adsorbate-free Ta(110) surface, ordered monolayer of the alkyne C12H5F17 (R-C≡CH → RCC* + ½ H2, R = 1H,1H,2H,2H-perfluorodecyl) | rev-vdW-DF2 (remark: this kind of calculation missed its lab check) | packing density with the lowest energy per molecule (out of 2.61, 3.26 and 3.72) 3.26 molecules/nm²